rhombohedral MgAl2Se4 [R-3m] by HSE06+D3 → computed E_g 2.15 eV
orthorhombic CuBiHfS4 [Imma] by DSH → computed E_g 1.28 eV